## AlHCl–Cl bond-breaking step AlHCl2* → AlHCl* + Cl* on Al-terminated D023-ZrAl3(110)
rev-vdW-DF2 results
Al-Cl distance in the transition state (breaking bond): 2.94 Å
magnitude of the transition state's imaginary frequency (rigid slab): 87 cm-1
net Bader charge on the adsorbate in the transition state: -1.39 e
zero-point correction to the forward barrier: -0.01 eV

## TS for cleavage of the Ga-N bond of the GaN cluster model GaCl2(H2O)-NHGa(OH)2(H2O) by acid hydrolysis with aqueous H3O⁺, 3 further explicit waters, etchant at 1 mol/L, hydrolysis; at this point: Ga-N breaks
B3LYP-D4/C-PCM results
Ga-N distance (bond to the leaving group): 3.279 Å
magnitude of the imaginary frequency: 58 cm-1

## amorphous Ga-Zn mixed oxide with a molar Ga-to-Zn ratio of 1:2, O atom (bonded to 1 Ga and 3 Zn; 3.40 Å from the defect) at an O vacancy (charge +2; the missing O was bonded to 1 Ga and 3 Zn; nearest metals Zn at 2.1 Å, Ga at 2.3 Å, Zn at 2.5 Å, Zn at 2.7 Å and Zn at 2.9 Å)
HSE06 on r2SCAN geometries results
remark: such values missed their lab check; a learned potential made the glass; includes a lasting rearrangement of the glass
quadrupole coupling C_Q of ¹⁷O: -2.46 MHz

## β-gallium oxide in C2/m, No. 12, complex of a Be-on-Ga substitution and a Cl-on-O substitution, +2 charge state, on the oxygen site coordinated by 3 Ga at 1.84 to 1.94 Å and the gallium site coordinated by 4 O at 1.84 to 1.87 Å
r2SCAN results
remark: such values missed their lab check, which had only other elements; the ground state's spin is unsure
initial-state Ga 2p binding-energy shift from the perfect crystal (one atom 2.8 Å from the defect's centre): 0.58 eV
initial-state Ga 2p binding-energy shift from the perfect crystal (one atom 3.0 Å from the defect's centre): 1.05 eV
initial-state Ga 2p binding-energy shift from the perfect crystal (one atom 3.2 Å from the defect's centre): 1.17 eV
initial-state Ga 2p binding-energy shift from the perfect crystal (one atom 3.4 Å from the defect's centre): 1.18 eV
initial-state Ga 2p binding-energy shift from the perfect crystal (one atom 4.0 Å from the defect's centre): 1.24 eV
initial-state Ga 2p binding-energy shift from the perfect crystal (one atom 4.3 Å from the defect's centre): 1.08 eV

## surface-fluorinated α-Al2O3(0001), 10.2 F nm⁻², reaction AlI* + F* + SiI4(g) → AlI2* + SiFI3(g) at a top Al atom (originally bonded to 3 F and 3 O), 1.37 nm² supercell with the surface rebuilt
rev-vdW-DF2//r2SCAN+rVV10 results
remark: not checked against measurements; a state may be metastable; the surface has many rebuilt forms, and lower ones may exist
reaction energy of the ligand's uptake: 0.14 eV

## pristine platinum (111) substrate, surface Pt atom (bonded to 9 Pt, and to Cl of the adsorbate; level with the adsorbate-free surface's top heavy atom; one of 4 alike) beside the adsorbed product of the step TaCl5 → TaCl4* + Cl*, adsorption density 0.94 nm⁻²
r2SCAN+rVV10 results
remark: the program warned about the relaxation's electronic state; the product may have lower forms
shortest bond length Pt-Pt: 2.68 Å
longest bond length Pt-Pt: 2.97 Å
bond length Pt-Cl (to the adsorbate): 2.47 Å

## tetragonal (P42/nmc) ZrO2 co-doped with 3.12 at.% La and 3.12 at.% V (cation basis), no applied stress, one SQS realization with cell contents Zr30LaVO64
r2SCAN+rVV10 results
remark: this method missed its lab check
energy relative to the polar Pca21 phase: -9.3 meV per formula unit

## wurtzite GaN in P63mc, As on N's site next to F on N's site, net spin 0 μB at charge +2 and 1 μB at charge +1, in a metastable form at charge +2
r2SCAN results
remark: one charge is never the lowest (negative U); such barriers missed their lab check, and real ones can be far lower
classical capture barrier from the configuration-coordinate curves (hole capture at charge +1): 0.07 eV

## pristine Ru(0001) slab, band of the symmetric Ru-C stretch of CH2 bonded to C and three Ru (mixed with the skeletal bend at Ru bonded to C and 9 Ru; one mode per cell) at the reacting site before the step Et* → CH2=CH2* + H* (earlier: Et is adsorbed alone), 1.0 nm² supercell
PBEsol results
remark: such values missed their lab check in r2SCAN+rVV10
harmonic wavenumber: 379 cm-1

## amorphous Si3N4 with NH2 and NH surface densities of 4.3 and 4.3 nm⁻², respectively, C atom (in a molecule with no bond to the surface; bonded to 3 H and Si; one of 3 alike) of intact adsorbed SiMe3(NMe2), adsorption density 0.86 nm⁻²
PBEsol ΔSCF on r2SCAN+rVV10 geometries results
remark: not checked against measurements; one small patch, and a learned potential made the glass; the surface is metastable, as it has a lower form
core-level C 1s binding-energy shift (relative to C bonded to 3 H and Si in gaseous SiMe3(NMe2)): -0.82 eV

## amorphous In-Ga mixed oxide with a molar In-to-Ga ratio of 2:1, In atom (neighbours O at 2.14, 2.14, 2.19, 2.20 and 2.39 Å; H at 1.78 Å; nearest metal In at 2.97 Å; 1.78 Å from the defect) at interstitial H (charge -1; as H on metal; nearest metals In at 1.8 Å, In at 1.9 Å, In at 2.9 Å, In at 3.0 Å and Ga at 3.7 Å)
r2SCAN ΔSCF results
remark: not checked against measurements; a learned potential made the glass; usually not the lowest form at this charge; without the cell's charged background, about 0.2 eV higher per unit of positive charge
core-level In 3d binding-energy shift (relative to its element's mean in the defect-free film): -0.34 eV

## hafnium oxide (HfO2) in Pca21, No. 29, complex of a N-on-O substitution and a Ta-on-Hf substitution, charge +1, spin 1/2, on the O site with 3 Hf at a mean 2.10 Å, about C1 symmetry, nucleus: O with 3 Hf at 2.03 to 2.15 Å, 2.84 Å from the atom with the most spin
PBEsol on HSE06 geometries results
remark: the electron may be partly the host's own
isotropic ¹⁷O hyperfine coupling a: -6.12 MHz
axial ¹⁷O hyperfine coupling b (A∥ = a + 2b): -3.74 MHz
quadrupole coupling eQVzz/h of ¹⁷O: 1.77 MHz
net spin on the atom (in its Voronoi cell): 0.022 electrons

## monoclinic ZrO2 in P21/c, Be on Zr's site, net spin 0 μB at charge 0 and 1 μB at charge -1, in a metastable form at charge -1
DD-r2SCAN results
remark: it has rearranged away from the named sites; the same atoms are lower as another defect; one charge is never the lowest (negative U)
transition level above valence band (0/-1): 2.18 eV
transition level below conduction band (0/-1): 3.83 eV

## initially bare tetragonal SrTiO3(001), SrO-ended, after replacing 9.9 O per nm² by S, reaction O(surface) + H2S(g) → S(surface) + H2O(g), surface unit cell of 1.21 nm²
(RPA+rSE)@PBEsol//r2SCAN+rVV10 results
remark: not checked against measurements; rSE may overbind here; the slab may be too thin; this coverage is unstable against its neighbours, or a lower structure was missed
mean reaction energy (from zero up to this coverage): 0.21 eV

## C vacancy with added 3 H near the interface of SiO2 on the polar faces of 4H-SiC, 3.8 Å inside 4H-SiC from interface 1, SiO2/4H-SiC on the (0001) Si face
HSE06 results
remark: one site in one model; a metastable level; this method missed its lab check
transition level above valence band of 4H-SiC (+3/+2): 1.05 eV

## gaseous SnCl4(OH2), name: aquatetrachlorotin
binary-encounter-Bethe (BEB) theory on G0W0 levels//ωB97X-D3(BJ) results
remark: this method missed its lab check
peak total electron-impact ionization cross section: 19.2 Å²

## 4H-SiC in P63mc, Cl on C's site next to P on C's site, 4H polytype, charge 0, Cs symmetry, local vibrational mode: the highest of 3, mainly a stretch of Si-P, in a phonon gap
HSE06 at r2SCAN's lattice results
remark: its lab check passed, but had no case like this
harmonic wavenumber: 682 cm-1

## ZB AlN containing 8.33% lithium and 8.33% vanadium (cation basis), no applied stress, one SQS realization with cell contents Al40Li4V4N48
r2SCAN results
remark: not checked against measurements; an electronic state is unsure
lattice constant a: 4.390 Å

## interstitial oxygen in amorphous indium gallium zinc oxide (In:Ga:Zn = 4:1:1), at a site where it rests at charge 0 as a peroxide ion, with O bonded to In at 2.32 Å, In at 2.35 Å, Zn at 2.49 Å, and O bonded to In at 2.24 Å, In at 2.27 Å, In at 2.62 Å
HSE06 results
remark: a learned potential made the glass; not checked against measurements, and a related check on crystals missed; the RPA puts such levels lower in energy; one site in one model; includes a lasting rearrangement of the glass
transition level below conduction band (0/-2): 0.64 eV

## entrance-channel complex of the gas-phase W(OH)Cl5 + H2O → W(OH)2Cl4 + HCl protolysis, in the singlet electronic state
ωB97M-V//ωB97X-D3(BJ) results
remark: not checked against measurements
enthalpy at 298 K relative to the separated reactants: -53.7 kJ/mol

## Cu(hfac)(cod) adsorbed on Al/Cu-terminated η2-CuAl(001) (axes b < c < a), cod: 1,5-cyclooctadiene, hfac: hexafluoroacetylacetonate
r2SCAN+rVV10//rev-vdW-DF2 results
remark: the same calculation in rev-vdW-DF2 missed its lab check on binding energies; an adsorbed state has a lower form, perhaps behind a barrier; some starts fell apart, so it may be short-lived
harmonic free energy of adsorption at 10 Pa (200 °C): -2.01 eV
harmonic free energy of adsorption at 10 Pa (300 °C): -1.69 eV
harmonic free energy of adsorption at 10 Pa (400 °C): -1.37 eV

## α-cristobalite SiO2(101) with 4.9 NH2 per nm², gain peak (mostly the antisymmetric N-H stretch of weakly hydrogen-bonded NH2 bonded to Si) in the infrared difference spectrum (after less before, reacting groups only, field normal to the surface, 20 cm-1 line width) of the step N-H* + HfCl4 → N-HfCl3* + HCl, 1.6 nm² cell
r2SCAN+rVV10 results
remark: such values missed their lab check in r2SCAN+rVV10; one of several forms of this termination; the product may have lower forms
harmonic wavenumber: 3591 cm-1

## a-InGaZnO (In:Ga:Zn = 2:1:3), H atom (neighbours Zn at 1.75 Å (which has 3 O), In at 2.12 Å (5 O), Zn at 2.15 Å (4 O); nearest O at 2.75 and 2.92 Å) at an O vacancy holding one H (charge -1; as H on metal; the missing O was bonded to 1 In and 3 Zn; nearest metals Zn at 2.0 Å, Zn at 2.2 Å, In at 2.2 Å, Zn at 2.4 Å and Zn at 3.2 Å)
LAK on r2SCAN geometries results
remark: such values missed their lab check, which had only other elements; a learned potential made the glass; it may ionize in a larger cell; metals trap two of the electrons, and in HSE06 such forms are almost never as stable as charge +1
quadrupole coupling C_Q of ²H: 0.034 MHz
field-gradient asymmetry η: 0.73

## 4-atom rhenium cluster adsorbed on θ-TaN(0001) whose next N sites are all filled by NH, lowest-energy non-flat-lying structure
PBEsol results
remark: an idealized termination
shortest Re-Re distance within the cluster: 2.19 Å
shortest distance to a surface N atom: 1.98 Å
net Bader charge on the cluster: 1.24 e
net Hirshfeld spin moment on the cluster: 0.3 μB
adhesion energy against the free cluster frozen in this shape (positive if bound): 6.86 eV

## Ti_Si substitutional defect at the (101) twin boundary of MnP-type NiSi, areal solute density 0.99 atoms/nm²
RPBE results
remark: not checked against measurements; a lower structure may exist
segregation energy from the same sort of site in bulk NiSi (negative if bound) (most stable site): -0.91 eV

## amorphous In-Ga-Zn oxide (In:Ga:Zn = 2:3:1), Ga atom (bonded to 4 O; 3.90 Å from the defect) at an O vacancy (charge 0; the missing O was bonded to 2 Ga and 1 Zn; nearest metals Ga at 0.9 Å, Ga at 2.0 Å, Zn at 2.2 Å, Zn at 2.9 Å and Ga at 3.2 Å)
r2SCAN results
remark: not checked against measurements; a learned potential made the glass; includes a lasting rearrangement of the glass; with the core hole its sign may differ
initial-state Ga 1s binding-energy shift (relative to its element's mean in the defect-free film): 0.10 eV
initial-state Ga 1s binding-energy shift (relative to the same atom without the defect): 0.14 eV

## Al1 N2 Ti1 in I41/amd, No. 141, He in an interstitial position, energetically most favorable site, chemical potential taken from gaseous He
RPBE on rescaled r2SCAN geometries results
remark: not checked against measurements
solution energy (without zero-point energy): 5.17 eV
solution energy (with zero-point energy from r2SCAN): 5.33 eV

## HZO (HfZrO4) in Pc, No. 7, complex of a La-on-Hf substitution and the O vacancy, chemically ordered alloy, most stable configuration at every charge state
r2SCAN results
remark: the supercell may bias an open shell's anisotropy; not checked against measurements
slope of the formation energy with tensile biaxial strain in the (001) plane (charge 0): -154 meV/%
slope of the formation energy with tensile strain under uniaxial stress along [100] (charge 0): -55 meV/%

## luzonite Ga3AlAs4 in P-43m, Na on Ga's site, an ordered alloy
DD-RSH-CAM results
emission width at 300 K (electron capture at charge -1): 0.25 eV

## cobalt disilicide (CoSi2) in Fm-3m, No. 225, Sc diffusion by exchange with a vacancy, initial configuration Sc on Co site plus V(Co), ground-state pair has Sc shifted to the Si site
r2SCAN results
remark: this method missed its lab check
activation energy of diffusion at a fixed vacancy concentration: 0.86 eV

## the aqueous equilibrium [Sc(C6H5O7)(H2O)4] ⇌ [Sc(C6H5O7)(OH)(H2O)3]⁻ + H⁺, ligand, in any protonation state: citrate
PBE0-D3(BJ)/SMD//B3LYP-D4 with 12 explicit outer waters results
remark: the same calculation in ωB97M-V/SMD missed its lab check; the method's mean absolute error on like measurements is 2.2 log units
pKa at 25 °C: 8.0

## crystalline Ni in Fm-3m, etch reaction Ni(s) + 2 HCl(g) + N2H4(g) → NiCl2(N2H4)(g) + H2(g)
r2SCAN+rVV10 results
overall reaction energy per atom removed: -0.33 eV